Calculations on a Ga atom (bonded to 4 O; 3.09 Å from the defect) at an O vacancy holding one H (charge -1; as H on metal; the missing O was bonded to 2 In, 1 Ga and 1 Zn; nearest metals Zn at 1.6 Å, In at 2.0 Å, In at 2.7 Å, Ga at 3.3 Å and Zn at 3.4 Å) in low-density a-InGaZnO$_{4}$ (ρ = 5.53 g/cm³) with DFT (r2SCAN) (remark: not checked against measurements; a learned potential made the glass; metals trap two of the electrons, and in HSE06 such forms are almost never as stable as charge +1; includes a lasting rearrangement of the glass; without the cell's charged background, about 0.2 eV higher per unit of positive charge; with the core hole its sign may differ) yield an initial-state Ga 1s binding-energy shift (relative to its element's mean in the defect-free film) of 0.06 eV and an initial-state Ga 1s binding-energy shift (relative to the same atom without the defect) of -0.10 eV.